First-principles data

crystal & symmetry & case & theory & remark & E_f [eV] \\
\hline
Hf-Co-Ni compound HfCoNi4 & F-43m, no. 216 & neutral missing Hf atom, 24-atom supercell, referenced to the pure elements & MACE-MPA-0 (machine-learned potential) & - & 5.06 \\
Ti-Cu-Al compound Ti4CuAl & P4/mmm, no. 123 & neutral antisite Ti on the Cu sublattice, 24-atom supercell, referenced to the pure elements & MS0 & doubtful: it includes the strain energy of another functional's geometry & 1.28 \\
Sc-Rh-Au compound ScRhAu2 & P4/mmm, no. 123 & neutral missing Rh atom, 32-atom supercell, referenced to the pure elements & PBEsol & - & 1.92 \\
BaFeS2O8 & P-3, no. 147 & neutral Cu interstitial defect, 36-atom supercell, referenced to the pure elements & HSE06 & doubtful: it includes the strain energy of another functional's geometry & 3.92 \\
PtPdAg14 & Amm2 & neutral Pt-on-Ag antisite (site 5 of 7), 32-atom cell, from the pure elements & rMS-RPBEl & doubtful: it includes the strain energy of another functional's geometry & 0.08 \\
silica (SiO2) & P1, no. 1 & neutral Fe interstitial defect, supercell size: 48 atoms, chemical potential limit: O-rich & BEEF-vdW & doubtful: it includes the strain energy of another functional's geometry & 4.27 \\
Lu2GeSiO7 & Cm, no. 8 & neutral missing Lu atom, 33-atom supercell, referenced to the pure elements & r²SCAN+rVV10 & doubtful: it includes the strain energy of another functional's geometry & 15.61 \\
Co5Si3 (cobalt silicide) & P6_3/mcm, no. 193 & neutral missing Si atom, supercell size: 32 atoms, chemical potential limit: Co-rich & r²SCAN & doubtful & 1.05 \\